A C atom (bonded to 2 C and N, and to C of the surface) of intact adsorbed aniline on bare 4H-SiC(11-20) (coverage 0.93 per nm²) was studied in r2SCAN+rVV10, where its min. C-C bond distance equals 1.51 angstrom, its longest C–C bond equals 1.59 angstrom, its carbon–nitrogen bond length equals 1.55 angstrom, its d(C_ads–C_surf) equals 1.58 angstrom and its vertical position with respect to the top non-H surface atom prior to adsorption equals 1.2 angstrom.